DFT results

Calculations on the (11-20) surface of Zr4CuC2N in R-3m (4.9 Å film) with DFT-HSE06 yield a work function of 3.00 eV. Calculations on the (110) surface of ZrTi3V2C6 in C2/m (8.7 Å film) with r2SCAN+D3(BJ)-ATM+SOC yield a work function of 3.88 eV.